DFT results

Crystal	Space group	Functional	Formation enthalpy [eV atom⁻¹]
NiPdO3	C2/m	r2SCAN+U	-0.78